r2SCAN gives Ba4Ag3Au [Pm] a N_5d(E_F) of Ba in states/(eV·Ba atom) of 0.84, a N_4d(E_F) of Ag in states/(eV·Ag atom) of 0.024 and a N_5d(E_F) of Au in states/(eV·Au atom) of 0.038.
r2SCAN predicts that tetragonal BaMgAuSn₂ [I4̄m2, No. 119] has a N_5d(E_F) of Ba in states/(eV·Ba atom) of 0.28, a N_5d(E_F) of Au in states/(eV·Au atom) of 0.079, a N_5s(E_F) of Sn in states/(eV·Sn atom) of 0.023 and a N_5p(E_F) of Sn in states/(eV·Sn atom) of 0.37.
r2SCAN predicts that orthorhombic Y₂Co₃Ga₉ [Cmcm, No. 63] has a N_4d(E_F) of Y in states/(eV·Y atom) of 0.47, a N_3d(E_F) of Co in states/(eV·Co atom) of 0.72, a N_4s(E_F) of Ga in states/(eV·Ga atom) of 0.022 and a N_4p(E_F) of Ga in states/(eV·Ga atom) of 0.16.
r2SCAN predicts that orthorhombic LaPdGa [Pnma, No. 62] has a N_5d(E_F) of La in states/(eV·La atom) of 0.56, a N_4f(E_F) of La in states/(eV·La atom) of 0.078, a N_4d(E_F) of Pd in states/(eV·Pd atom) of 0.12, a N_4s(E_F) of Ga in states/(eV·Ga atom) of 0.039 and a N_4p(E_F) of Ga in states/(eV·Ga atom) of 0.43.
r2SCAN predicts that trigonal Ce₃Al₄Si₆ [P3̄m1, No. 164] has a N_5d(E_F) of Ce in states/(eV·Ce atom) of 0.50, a N_4f(E_F) of Ce in states/(eV·Ce atom) of 0.65, a N_3p(E_F) of Al in states/(eV·Al atom) of 0.12 and a N_3p(E_F) of Si in states/(eV·Si atom) of 0.14.
r2SCAN gives Sc4Rh3Ag [P4/mmm] a N_3d(E_F) of Sc in states/(eV·Sc atom) of 0.40, a N_4d(E_F) of Rh in states/(eV·Rh atom) of 0.22 and a N_4d(E_F) of Ag in states/(eV·Ag atom) of 0.057.
r2SCAN gives monoclinic Ba₂₀Ga₅Rh₇O₄₄ [Pm, No. 6] a N_5d(E_F) of Ba in states/(eV·Ba atom) of 0.027, a N_4s(E_F) of Ga in states/(eV·Ga atom) of 0.002, a N_4p(E_F) of Ga in states/(eV·Ga atom) of 0.004, a N_4d(E_F) of Rh in states/(eV·Rh atom) of 0.76 and a N_2p(E_F) of O in states/(eV·O atom) of 0.14.
r2SCAN predicts that ScMn2Si2 [Pbcm] has a N_3d(E_F) of Sc in states/(eV·Sc atom) of 0.47, a N_3d(E_F) of Mn in states/(eV·Mn atom) of 0.69 and a N_3p(E_F) of Si in states/(eV·Si atom) of 0.13.
r2SCAN gives tetragonal Mg₄Ag₃In [P4/mmm, No. 123] a N_4d(E_F) of Ag in states/(eV·Ag atom) of 0.028, a N_5s(E_F) of In in states/(eV·In atom) of 0.071 and a N_5p(E_F) of In in states/(eV·In atom) of 0.53.
r2SCAN gives tetragonal Pd₁₂Ga₃Sb [P4/mmm, No. 123] a N_4d(E_F) of Pd in states/(eV·Pd atom) of 0.71, a N_4s(E_F) of Ga in states/(eV·Ga atom) of 0.20, a N_4p(E_F) of Ga in states/(eV·Ga atom) of 0.19, a N_5s(E_F) of Sb in states/(eV·Sb atom) of 0.041 and a N_5p(E_F) of Sb in states/(eV·Sb atom) of 0.24.
r2SCAN predicts that orthorhombic PtAu₃Ga₂ [Cmc2₁, No. 36] has a N_5d(E_F) of Pt in states/(eV·Pt atom) of 0.20, a N_5d(E_F) of Au in states/(eV·Au atom) of 0.074, a N_4s(E_F) of Ga in states/(eV·Ga atom) of 0.092 and a N_4p(E_F) of Ga in states/(eV·Ga atom) of 0.31.
r2SCAN+rVV10 predicts that monoclinic Tl₃PaPu₂S₆ [C2/m, No. 12] has a N_6s(E_F) of Tl in states/(eV·Tl atom) of 0.003, a N_6p(E_F) of Tl in states/(eV·Tl atom) of 0.040, a N_6d(E_F) of Pa in states/(eV·Pa atom) of 0.054, a N_5f(E_F) of Pa in states/(eV·Pa atom) of 1.19, a N_6d(E_F) of Pu in states/(eV·Pu atom) of 0.051 and a N_5f(E_F) of Pu in states/(eV·Pu atom) of 3.00.
r2SCAN gives SrAg2Sn2 [I4/mmm] a N_4d(E_F) of Sr in states/(eV·Sr atom) of 0.42, a N_4d(E_F) of Ag in states/(eV·Ag atom) of 0.057, a N_5s(E_F) of Sn in states/(eV·Sn atom) of 0.080 and a N_5p(E_F) of Sn in states/(eV·Sn atom) of 0.47.
r2SCAN predicts that orthorhombic Sc₂AgGa₃ [Pmm2, No. 25] has a N_3d(E_F) of Sc in states/(eV·Sc atom) of 0.97, a N_4d(E_F) of Ag in states/(eV·Ag atom) of 0.063, a N_4s(E_F) of Ga in states/(eV·Ga atom) of 0.024 and a N_4p(E_F) of Ga in states/(eV·Ga atom) of 0.24.
r2SCAN gives orthorhombic Fe₆BC [Pmc2₁, No. 26] a N_3d(E_F) of Fe in states/(eV·Fe atom) of 0.60, a N_2p(E_F) of B in states/(eV·B atom) of 0.15 and a N_2p(E_F) of C in states/(eV·C atom) of 0.18.
r2SCAN gives orthorhombic La₃AgZn₃ [Imm2, No. 44] a N_5d(E_F) of La in states/(eV·La atom) of 1.38, a N_4f(E_F) of La in states/(eV·La atom) of 0.15, a N_4d(E_F) of Ag in states/(eV·Ag atom) of 0.052 and a N_3d(E_F) of Zn in states/(eV·Zn atom) of 0.012.
r2SCAN predicts that monoclinic ZrMn₁₂ [C2, No. 5] has a N_4d(E_F) of Zr in states/(eV·Zr atom) of 0.64 and a N_3d(E_F) of Mn in states/(eV·Mn atom) of 0.43.
r2SCAN predicts that orthorhombic La₅CoAu₂N [Cmc2₁, No. 36] has a N_5d(E_F) of La in states/(eV·La atom) of 0.78, a N_4f(E_F) of La in states/(eV·La atom) of 0.077, a N_3d(E_F) of Co in states/(eV·Co atom) of 0.30, a N_5d(E_F) of Au in states/(eV·Au atom) of 0.044 and a N_2p(E_F) of N in states/(eV·N atom) of 0.068.
r2SCAN predicts that SrCa2Mg [P4mm] has a N_4d(E_F) of Sr in states/(eV·Sr atom) of 1.21 and a N_3d(E_F) of Ca in states/(eV·Ca atom) of 0.78.
r2SCAN gives tetragonal Sr₂Pt₃ZnAl₄ [P4̄m2, No. 115] a N_4d(E_F) of Sr in states/(eV·Sr atom) of 0.58, a N_5d(E_F) of Pt in states/(eV·Pt atom) of 0.26, a N_3d(E_F) of Zn in states/(eV·Zn atom) of 0.015 and a N_3p(E_F) of Al in states/(eV·Al atom) of 0.59.
r2SCAN predicts that tetragonal CrAuSn₄ [P4/mcc, No. 124] has a N_3d(E_F) of Cr in states/(eV·Cr atom) of 0.66, a N_5d(E_F) of Au in states/(eV·Au atom) of 0.070, a N_5s(E_F) of Sn in states/(eV·Sn atom) of 0.070 and a N_5p(E_F) of Sn in states/(eV·Sn atom) of 0.29.
r2SCAN gives tetragonal Y₂MnIr₃Ge₄ [P4̄m2, No. 115] a N_4d(E_F) of Y in states/(eV·Y atom) of 0.64, a N_3d(E_F) of Mn in states/(eV·Mn atom) of 0.55, a N_5d(E_F) of Ir in states/(eV·Ir atom) of 0.50, a N_4s(E_F) of Ge in states/(eV·Ge atom) of 0.029 and a N_4p(E_F) of Ge in states/(eV·Ge atom) of 0.33.
r2SCAN gives Ce2Pd4In5 [P21/m] a N_5d(E_F) of Ce in states/(eV·Ce atom) of 0.76, a N_4f(E_F) of Ce in states/(eV·Ce atom) of 0.36, a N_4d(E_F) of Pd in states/(eV·Pd atom) of 0.17, a N_5s(E_F) of In in states/(eV·In atom) of 0.061 and a N_5p(E_F) of In in states/(eV·In atom) of 0.35.
r2SCAN gives V2CuAl [P4/mmm] a N_3d(E_F) of V in states/(eV·V atom) of 0.65, a N_3d(E_F) of Cu in states/(eV·Cu atom) of 0.096 and a N_3p(E_F) of Al in states/(eV·Al atom) of 0.17.
r2SCAN gives CaPd2AsP [I4/mmm] a N_3d(E_F) of Ca in states/(eV·Ca atom) of 0.17, a N_4d(E_F) of Pd in states/(eV·Pd atom) of 0.35, a N_4s(E_F) of As in states/(eV·As atom) of 0.056, a N_4p(E_F) of As in states/(eV·As atom) of 0.40 and a N_3p(E_F) of P in states/(eV·P atom) of 0.46.
r2SCAN gives orthorhombic Y₂RhCu [Amm2, No. 38] a N_4d(E_F) of Y in states/(eV·Y atom) of 0.90, a N_4d(E_F) of Rh in states/(eV·Rh atom) of 0.28 and a N_3d(E_F) of Cu in states/(eV·Cu atom) of 0.077.
r2SCAN predicts that Ag3InAl [P21/c] has a N_4d(E_F) of Ag in states/(eV·Ag atom) of 0.056, a N_5s(E_F) of In in states/(eV·In atom) of 0.15, a N_5p(E_F) of In in states/(eV·In atom) of 0.33 and a N_3p(E_F) of Al in states/(eV·Al atom) of 0.37.
r2SCAN predicts that tetragonal LaHfNi₂ [P4/mmm, No. 123] has a N_5d(E_F) of La in states/(eV·La atom) of 0.98, a N_4f(E_F) of La in states/(eV·La atom) of 0.13, a N_5d(E_F) of Hf in states/(eV·Hf atom) of 0.72 and a N_3d(E_F) of Ni in states/(eV·Ni atom) of 0.43.
r2SCAN gives hexagonal Zr₅Sb₃Se [P6₃/mcm, No. 193] a N_4d(E_F) of Zr in states/(eV·Zr atom) of 0.90, a N_5s(E_F) of Sb in states/(eV·Sb atom) of 0.017, a N_5p(E_F) of Sb in states/(eV·Sb atom) of 0.14 and a N_4p(E_F) of Se in states/(eV·Se atom) of 0.13.
r2SCAN gives orthorhombic YZn₁₀Ga₂ [Fmmm, No. 69] a N_4d(E_F) of Y in states/(eV·Y atom) of 0.63, a N_3d(E_F) of Zn in states/(eV·Zn atom) of 0.008, a N_4s(E_F) of Ga in states/(eV·Ga atom) of 0.089 and a N_4p(E_F) of Ga in states/(eV·Ga atom) of 0.23.
r2SCAN gives Y4Cu3Au [Pmm2] a N_4d(E_F) of Y in states/(eV·Y atom) of 1.13, a N_3d(E_F) of Cu in states/(eV·Cu atom) of 0.069 and a N_5d(E_F) of Au in states/(eV·Au atom) of 0.055.
r2SCAN predicts that tetragonal ScMnFeB₂ [I4̄m2, No. 119] has a N_3d(E_F) of Sc in states/(eV·Sc atom) of 0.36, a N_3d(E_F) of Mn in states/(eV·Mn atom) of 0.59, a N_3d(E_F) of Fe in states/(eV·Fe atom) of 0.50 and a N_2p(E_F) of B in states/(eV·B atom) of 0.17.